DFT-r2SCAN run on Li6Mg (R-3), (10-10) surface finished: surface formation energy = 0.6 J/m²